Calculations on a Re atom occupying a Hf lattice site (Re(Hf)) in monoclinic hafnium(IV) oxide (N↑ − N↓ equivalent to 2 μB at q = -1 and 3 μB at q = -2) with DD-r²SCAN (remark: a lower electronic state was found; one charge is never the lowest (negative U); the spin is unsure; from an extrapolated curve; such values missed their lab check) yield a relaxation energy (charge -2, from the geometry of charge -1) of 3.46 eV.